Calculations on H2O on unpassivated InP(110) (molecular adsorption, coverage 0.68 nm⁻²) with r²SCAN+rVV10 (remark: this method missed its lab check) yield an adsorption energy E_ads (negative = exothermic) of -0.99 eV.

Calculations on NH3 adsorbed on germanium (100)-(2×1) terminated with one H per dimer atom (molecular adsorption, coverage 0.78 nm⁻²) with r²SCAN+rVV10 (remark: not checked against measurements) yield an adsorption energy E_ads (negative = exothermic) of -0.27 eV.

With r²SCAN+rVV10//rev-vdW-DF2, we obtain for RuCp2 adsorbed on Ru(10-11) (remark: the same calculation in rev-vdW-DF2 missed its lab check) an E_ads (negative if bound) of -1.66 eV and an E_form (ref. Ru(s), CH4(g), H2(g)) of 11.70 eV.

Calculations on MoBr4 adsorbed on Br-precovered Mo(110) with 5.3 Br atoms per nm² (A = 1.12 nm²) with r²SCAN+rVV10//rev-vdW-DF2 (remark: the same calculation in rev-vdW-DF2 missed its lab check on clean surfaces; it may split as it lands) yield an E_ads (negative if bound) of -3.83 eV.

Calculations on atomic F adsorbate/TiN(100) (mixed N/Ti termination) with RPBE//rev-vdW-DF2 (remark: the same calculation in rev-vdW-DF2 missed its lab check) yield an E_ads (negative if bound) of -5.14 eV and an E_f (vs. HF(g), H2(g)) of -1.46 eV.

Calculations on atomic F adsorbed on bare 4H-SiC(11-20) (coverage of 0.93 × 10¹⁴ cm⁻²) with RPBE-D3//r²SCAN+rVV10 (remark: the same calculation in r2SCAN+rVV10 missed its lab check) yield an adsorption energy E_ads (negative = exothermic) of -5.11 eV and an E_ads (vs. ½ F2) of -4.13 eV.

Calculations on SiPh(OMe)3 adsorbed on α-cristobalite SiO2(101) with 4.9 single silanols per nm² (molecular adsorption, coverage 0.61 nm⁻²) with HSE06-D3//r²SCAN+rVV10 (remark: the same calculation in r2SCAN+rVV10 missed its lab check) yield an adsorption energy E_ads (negative = exothermic) of -1.16 eV.

Calculations on BuOH adsorbed on bare α-MoO3(010) (molecular adsorption, coverage 0.77 nm⁻²) with r²SCAN+rVV10 yield an adsorption energy E_ads (negative = exothermic) of -0.54 eV.

Calculations on MoO2Cl2 on GaN(0001) with the top Ga atoms 75% OH- and 25% H2O-covered (molecular adsorption, coverage 0.95 nm⁻²) with HSE06-D3//r²SCAN+rVV10 (remark: not checked against measurements; the slab has an unscreened polarization field; the surface is metastable, as it has a lower form; a bond of the surface opens) yield an adsorption energy E_ads (negative = exothermic) of -1.37 eV.

Calculations on AlH2I(ads) on IrAl(110) with Al/Ir termination with RPBE//rev-vdW-DF2 (remark: the same calculation in rev-vdW-DF2 missed its lab check; a bond is so stretched that an adsorbate may be little more than its pieces) yield an E_ads (negative if bound) of -3.12 eV and an E_form (ref. Al(s), HI(g), H2(g)) of -3.24 eV.

Calculations on HN(CH3)2 adsorbed on the Ir (111) facet with r²SCAN+rVV10//rev-vdW-DF2 (remark: the same calculation in rev-vdW-DF2 missed its lab check) yield an E_ads (negative if bound) of -1.81 eV and a ΔE_f (vs. CH4(g), NH3(g), H2(g)) of 0.30 eV.

Calculations on SiMe3(NH2) adsorbed on bare Cu(111) (molecular adsorption, coverage 1.14 nm⁻²) with rev-vdW-DF2 (remark: the same calculation in r2SCAN+rVV10 missed its lab check) yield an adsorption energy E_ads (negative = exothermic) of -0.83 eV.